Computed values

compound & space group & case & theory & remark & result \\
\hline
Pt$_6$Ni$_5$P (platinum nickel phosphide) & Immm, no. 71 & nickel-site palladium (site 3 of 3), with 20% palladium & r2SCAN+rVV10 & - & mean density of states in a window of roughly ±0.4 eV centred on E$_F$ 0.893 states/eV per atom; spin polarization near the Fermi level -53.21 %; total spin magnetic moment of the cell 4.995 μB; largest local spin magnetic moment μ$_{spin}$ 1.036 μB \\
elpasolite Rb$_2$NaCuF$_6$ & - & - & HLE17 & - & largest local spin magnetic moment μ$_{spin}$ 0.986 μB \\
Y2Ag2SeSTe2 & Cm, no. 8 & - & LDA & doubtful: it includes the strain energy of another functional's geometry & excess enthalpy over a mechanical mixture of R$\bar{3}$m YAgSeTe and R$\bar{3}$m YAgSTe 8.890 meV atom⁻¹ \\
Ta$_2$Nb$_4$CN$_5$(100) surface & C2/m, no. 12 & t$_{film}$ = 11.3 Å & HSE06 & doubtful: it includes the strain energy of another functional's geometry & surface energy σ 2.65 J m-2 \\
Ti$_6$In$_2$O (titanium indium oxide) & Fm$\bar{3}$m, no. 225 & (111) surface plane, t$_{film}$ = 4.8 Å & PBEsol+DMFT & - & maximum long-time d-shell magnetic moment in the paramagnetic phase 0.393 μB; largest instantaneous d-shell moment m$_{inst}$ 1.693 μB; quasiparticle mass enhancement 1/Z 1.380 \\
ScMoB$_2$ (scandium molybdenum boride) & Amm2, no. 38 & (010) surface plane, t$_{film}$ = 6.5 Å & r2SCAN & - & vacuum work function 3.67 eV \\
Ir-Rh-Co compound Ir$_2$RhCo$_3$ & P3m1, no. 156 & (11$\bar{2}$0) surface plane, t$_{film}$ = 3.9 Å & PBEsol & - & mean density of states in a window of roughly ±0.2 eV centred on E$_F$ 1.472 states/eV per atom; spin polarization near the Fermi level -25.94 %; largest local spin magnetic moment μ$_{spin}$ 1.929 μB \\
Mn-Fe compound Mn$_2$Fe$_5$ & P$\bar{1}$, no. 2 & (100) surface plane, t$_{film}$ = 8.7 Å & r2SCAN & - & vacuum work function 4.08 eV \\
Sc6Ag5Sn & Immm & - & MACE-MPA-0 (machine-learned potential) & - & bulk modulus K 68 GPa \\
zirconium fluoride & I4$_1$/amd, no. 141 & - & HSE06 & - & calculated largest energy gap near the Fermi level 8.113 eV; calculated electronic gap between occupied and empty levels 8.113 eV \\
Sc-Pt-Rh-In compound Sc$_2$PtRh$_7$In$_6$ & Pm, no. 6 & - & r2SCAN & doubtful: the cells may differ in a second way, such as a distortion that only some of them made, so their differences needn't come from the stated change & lattice constant a 8.090 angstrom; unit-cell edge length b 4.418 angstrom; lattice parameter c 8.124 angstrom; angle between the a and c axes of the conventional cell 114.1 ° \\
MgAs$_2$O$_6$(11$\bar{2}$0) surface & P$\bar{3}$1m, no. 162 & t$_{film}$ = 4.8 Å & SCAN+rVV10 & - & electron affinity χ 5.43 eV \\
ordered Hg$_{0.4}$Zn$_{0.6}$Se & Imm2, no. 44 & - & r2SCAN+SOC & - & m$_e$* 0.06 m₀ \\
Co-Al compound CoAl$_5$ & I4/mcm, no. 140 & neutral aluminum on the cobalt site, 24-atom host supercell, Co-rich regime & OFR2 & doubtful: it includes the strain energy of another functional's geometry & ΔE$_f$ 3.27 eV \\
Hf$_3$SnS$_8$ (hafnium tin sulfide) & P2/m, no. 10 & hafnium-site lanthanum (site 1 of 2), 1 in every 6 substituted & PBEsol & doubtful: it includes the strain energy of another functional's geometry & substitution energy 1.10 eV \\
delafossite ScCuO$_2$ & R$\bar{3}$m, no. 166 & scandium-site niobium, 1 in every 7 substituted & HSE06 & doubtful: it includes the strain energy of another functional's geometry & substitution energy 4.30 eV \\